First-principles data

hybrid DFT (HSE06) predicts that KLuTe2 in P63/mmc has a formation energy of -1.5 eV per atom.

r2SCAN+rVV10 gives NdSbTe in P4/nmm (remark: 4f moments left out) a magnetic moment of 0.0 μB per atom.

r2SCAN+rVV10 gives monoclinic Cs₂SnGeBr₆ in Pm, monoclinic a volume of 36 Å³ per atom.

Experiment gives BaGa2GeSe6 (R3) a band gap of 2.81 eV. Experiment gives BaGa2GeSe6 (trigonal, R3) a density of 5.201 g/cm³ (calculated from lattice parameters, X-ray). r2SCANh gives BaGa2GeSe6 in P1 a calculated least direct gap of 3.01 eV, a density of 5.02 g/cm³ and an energy above competing phases of 6 meV/atom.

r2SCAN+D3 gives monoclinic ZrNI in P2₁/m, monoclinic a formation energy of -1.6 eV per atom.

r2SCAN+U predicts that Na2VCl4 in Cmmm has a lead of parallel spins with both orders on one structure of -0.2 meV per magnetic atom, a change of the lead of parallel spins for each 1% more volume of 0.01 meV per magnetic atom, a size of the moments with parallel spins over that in the opposed order of 1.00 and an excess volume of parallel spins over the opposed order of 0.01 %.

DFT (r2SCAN) gives cubic MgNi₅ in F4̄3m, cubic a volume of 12 Å³ per atom.

When CsFeF4 (α) is measured, the Néel temperature is 160 K (magnetic susceptibility). r2SCAN+U fit to orders, Monte Carlo predicts that tetragonal CsFeF₄ in P4/mmm, tetragonal has a Néel temperature by the fit to orders of 202 K.

DFT (r2SCAN) predicts that triclinic K₄CuNiS₄ in P1̄, triclinic has a calculated band gap of 0.2 eV.

DFT (r2SCAN) predicts that Cs2NSe6 in P-1 has a density of 3.81 g/cm³, an energy above competing phases of 35 meV/atom and a cohesive energy of 2.92 eV/atom.

DFT (PBE) gives hexagonal DyCo₃B₂ in P6/mmm, hexagonal a bulk modulus of 210 GPa.

hybrid DFT (HSE06) predicts that trigonal GaHfS₃ in P3̄m1, trigonal has a calculated least direct gap of 2.26 eV.